Computed values

Crystal & System & Functional & Remark & Mean effective coordination number of Hf & Mean bond length of Hf [Å] & Mean Bader charge of Hf [e] & Mean change in the bond vectors far from the dopants [Å] \\
\hline
freestanding (110)-oriented rutile GeO$_2$ (P42/mnm) film 6 cation layers thick & p(2×1), clean surfaces, 1 Hf on Ge sites per 36 Å², dopants in the central layers & r2SCAN+rVV10 & not checked against measurements & 6.0 & 2.012 & 2.67 & 0.01 \\